First-principles data

Tetrakis(dimethylamido)hafnium adsorbed on a full inhibitor layer of benzotriazole (bound by benzotriazole + OH* → C6H4N3* + H2O; 4.2 per nm²) on OH-terminated amorphous HfO₂ (6.7 OH nm⁻²) (1.19 nm² cell) was studied in rev-vdW-DF2//r2SCAN+rVV10 (remark: not checked against measurements; one patch of a glass that a learned potential made), where its molecular adsorption energy, E(surface + molecule) − E(surface) − E(molecule) equals -0.72 eV.